Relaxed structures from a DFT study of an O vacancy near the interface of HfO2/SiO2 on Si0.75Ge0.25(001) strained to Si

They can include metastable forms and reference structures, such as a clean host or a free molecule. Learned potentials proposed many of the starting structures, and made any amorphous part.

A reaction's end (FGe22H5Hf33O129Si100), relaxed in HSE06:
290
Lattice="10.8885 0 0 0 10.8885 0 1.0626 -0.3853 38.1647" pbc="T T T"
O 2.815 2.784 0.1
O 8.28 8.164 0.143
Si 4.022 3.874 0.236
Si 9.453 9.287 0.207
Si 1.572 1.763 0.338
Si 1.97 7.081 0.299
Si 4.028 9.416 0.279
Si 7.179 7.006 0.404
Si 7.469 1.821 0.503
Si 9.097 3.59 0.495
Si 0.211 8.154 1.505
Ge 2.793 0.077 1.555
Si 8.484 0.069 1.635
Si 5.642 2.791 1.621
Si 3.04 5.528 1.637
Ge 5.549 8.204 1.619
Ge 8.266 5.412 1.742
Ge 10.918 2.779 1.756
Si 4.255 1.398 2.945
Ge 1.515 4.24 2.987
Si 9.771 6.814 2.963
Si 1.476 9.544 2.973
Ge 6.977 9.639 2.96
Si 6.872 4.117 3.137
Si 4.298 6.833 3.104
Si 9.726 1.323 3.165
Ge 2.882 2.761 4.348
Ge 8.356 8.184 4.338
Si 5.57 0.063 4.369
Si 8.305 2.739 4.416
Si 0.159 5.53 4.429
Si 2.871 8.223 4.361
Si 0.21 -0.013 4.456
Si 5.605 5.501 4.508
Si 6.93 1.396 5.737
Si 1.522 6.88 5.741
Si 1.531 1.396 5.792
Si 4.206 4.136 5.766
Si 9.686 4.124 5.768
Si 6.992 6.86 5.815
Si 4.237 9.574 5.759
Si 9.687 9.562 5.752
Ge 8.295 0.029 7.126
Si 2.909 0.071 7.144
Ge 5.563 2.75 7.116
Si 11.04 2.76 7.149
Ge 2.853 5.503 7.148
Ge 11.024 8.198 7.131
Si 8.36 5.503 7.153
Si 5.603 8.221 7.156
Si 4.232 1.407 8.546
Si 9.672 1.4 8.51
Si 1.484 4.132 8.535
Ge 6.94 4.154 8.519
Si 4.262 6.842 8.529
Si 9.67 6.865 8.546
Ge 1.521 9.595 8.53
Si 6.94 9.569 8.556
Si 10.973 0.029 9.883
Si 5.591 0.059 9.906
Ge 8.28 2.724 9.93
Si 2.903 2.818 9.876
Si 5.574 5.498 9.931
Si 11.042 5.532 9.882
Ge 2.911 8.192 9.944
Si 8.304 8.213 9.918
Si 1.508 1.409 11.088
Si 9.623 4.224 11.171
Si 4.246 4.147 11.344
Si 1.505 6.832 11.322
Si 6.923 6.867 11.268
Si 4.303 9.581 11.288
Si 9.633 9.573 11.324
Si 6.878 1.376 11.364
Ge 11.036 2.823 12.359
Ge 2.836 0.069 12.515
Si 8.23 0.009 12.715
Ge 8.253 5.489 12.664
Si 2.937 5.572 12.707
Si 11.027 8.201 12.665
Si 5.552 2.754 12.773
Ge 5.656 8.238 12.751
Si 9.652 1.527 13.729
Ge 1.524 4.082 13.859
Si 9.677 6.85 14.035
Si 1.505 9.605 13.954
Si 4.162 1.31 14.051
Si 6.898 4.137 14.158
Si 4.205 6.96 14.191
Ge 7.026 9.557 14.371
Si 11.074 0.303 15.028
Si 2.457 2.404 15.203
Si 8.657 2.99 15.243
Si 10.86 5.217 15.179
Si 3.218 8.801 15.383
Si 5.01 10.447 15.378
Si 5.811 5.803 15.479
O 1.27 1.379 15.668
O 9.753 4.118 15.738
Si 8.265 7.827 15.652
O 7.032 6.795 15.946
H 10.085 10.582 15.946
H 0.74 5.814 16.292
O 8.224 2.142 16.58
O 2.986 3.119 16.559
H 5.224 0.01 16.783
O 5.106 5.36 16.884
O 2.621 8.586 16.936
O 9.045 8.004 17.108
F 0.776 10.385 17.391
O 6.539 3.491 17.968
Si 1.588 9.189 18.023
Si 7.913 2.642 18.09
Si 2.615 3.177 18.123
Si 5.341 4.537 18.25
O 10.127 5.821 18.166
O 1.117 3.821 18.291
Si 9.902 7.409 18.366
O 11.37 8.105 18.458
O 9.273 3.386 18.607
O 2.719 1.679 18.719
O 3.882 4.003 18.746
Si 10.554 4.386 18.81
O 7.499 1.445 19.075
O 2.336 9.943 19.242
O 5.944 5.44 19.453
Si 2.244 0.594 19.809
O 9.1 7.676 19.776
O 0.702 1.023 20.11
O 6.716 10.038 20.128
Si 7.579 0.516 20.388
O 10.737 4.64 20.382
O 9.176 0.23 20.572
Si 6.4 5.122 20.974
O 3.124 0.628 21.142
Si 10.453 0.942 21.225
O 7.846 4.483 21.27
Si 9.26 7.925 21.373
Hf 6.047 8.764 21.453
O 5.304 4.108 21.64
O 6.399 6.611 21.642
O 7.123 1.173 21.784
O 10.415 8.891 21.762
O 3.303 5.735 21.851
O 10.11 2.351 22.033
Hf 9.742 4.395 21.999
O 4.2 8.211 22.067
O 9.367 6.518 22.227
O 7.904 8.496 22.173
O 1.606 7.673 22.323
O 2.87 3.139 22.411
Si 3.922 4.346 22.404
O 11.034 0.211 22.549
Si 3.067 7.165 22.549
O 5.495 10.217 22.749
Hf 3.189 1.03 23.056
O 11.301 4.768 23.323
Hf 0.738 9.193 23.304
Hf 7.617 6.592 23.468
O 2.629 9.927 23.473
Hf 6.627 0.832 23.685
O 4.959 1.941 23.769
O 1.586 1.795 23.912
O 6.502 4.987 24.003
Hf 10.46 1.507 24.132
O 8.436 1.975 24.149
O 3.874 4.594 24.051
O 8.884 4.831 24.111
O 3.393 7.19 24.22
O 5.928 7.583 24.202
Hf 4.497 9.159 24.28
Hf 1.868 3.81 24.362
O 11.489 7.798 24.831
Hf 10.451 6.002 24.897
O 8.751 7.402 24.937
O 10.662 10.583 24.925
O 6.241 10.147 25.07
O 3.736 0.347 25.224
Hf 7.533 3.588 25.189
Hf 5.083 5.909 25.169
O 11.024 3.048 25.443
O 1.405 5.466 25.63
O 6.627 1.657 25.709
Hf 4.589 2.186 25.907
O 2.75 2.976 26.068
O 5.626 3.998 26.113
Hf 2.189 7.298 26.18
O 3.739 8.766 26.181
O 6.723 6.257 26.509
O 3.787 6.014 26.682
O 8.63 9.737 26.69
O 9.809 5.974 26.772
Hf 6.852 -0.261 26.929
Hf 8.33 7.558 26.943
O 1.478 0.749 27.029
O 1.312 9.099 27.039
Hf 10.548 10.398 26.969
O 8.018 3.739 27.085
Hf 3.045 10.454 27.069
O 9.948 1.428 27.218
Hf 0.959 2.685 27.334
O 4.727 0.865 27.516
O 6.519 8.808 27.733
Hf 6.539 4.898 28.073
O 1.972 6.881 28.236
O 10.011 7.917 28.177
O 7.286 1.117 28.364
O 10.413 3.893 28.373
O 2.265 3.763 28.488
Hf 8.898 2.478 28.553
O 4.934 3.649 28.626
Hf 3.404 5.445 28.66
O 8.055 6.159 28.713
Hf 9.984 5.839 28.912
O 5.243 6.371 29.022
O 2.802 9.701 29.03
O 10.645 10.305 29.047
Hf 0.863 8.49 29.144
Hf 5.62 1.855 29.382
O 0.939 1.847 29.525
O 7.32 3.446 29.581
Hf 5.782 8.317 29.557
O 5.425 10.474 29.832
O 3.747 1.493 30.062
O 11.088 6.922 30.277
O 9.292 1.857 30.443
Hf 2.371 2.952 30.371
O 2.912 5.087 30.541
O 7.395 8.203 30.536
Hf 3.622 10.351 30.688
Hf 10.911 0.467 30.754
O 9.559 4.639 30.912
O 4.421 8.466 31.059
O 0.936 9.341 31.051
O 5.868 2.483 31.415
Hf 7.948 3.226 31.569
O 1.964 0.834 31.765
O 1.075 3.672 31.827
Si 10.596 4.483 32.128
Si 7.729 8.391 32.102
O 3.519 3.37 32.227
O 7.084 4.908 32.242
Hf 11.177 7.851 32.306
O 9.894 0.075 32.445
O 2.41 7.2 32.425
O 9.187 7.827 32.356
O 7.482 9.932 32.489
Hf 2.53 5.173 32.622
Si 4.842 2.588 32.68
O 7.829 1.687 32.794
O 11.255 5.797 32.778
O 6.518 7.574 32.911
O 3.233 9.829 32.867
Si 8.425 0.229 33.093
O 4.266 1.109 33.051
O 4.74 5.938 33.101
Hf 4.069 7.94 33.126
Si 2.76 0.462 33.156
O 9.774 3.576 33.23
Si 6.388 5.925 33.247
O 5.433 3.309 34.016
O 11.191 8.708 34.094
O 1.924 0.773 34.463
O 2.447 5.192 34.581
O 8.267 0.054 34.715
O 7.191 5.831 34.661
Si 9.981 3.421 34.891
O 3.428 7.597 34.979
O 11.506 2.873 35.229
O 8.791 2.489 35.418
O 9.629 4.897 35.429
O 9.265 7.451 35.402
O 3.483 2.522 35.49
Si 5.106 2.782 35.539
Si 10.757 8.129 35.526
Si 1.951 1.945 35.592
Si 8.488 6.049 35.621
Si 2.445 6.442 35.6
Si 7.8 1.231 35.715
O 6.19 1.557 35.659
O 11.829 6.976 35.879
O 5.431 3.769 36.795
O 10.802 9.198 36.777
O 1.852 1.252 37.048
O 2.837 5.871 37.073
O 7.862 5.986 37.115
O 8.099 0.78 37.225
H 5.734 9.608 37.235
H 10.643 3.636 37.337
O 3.966 7.943 37.978
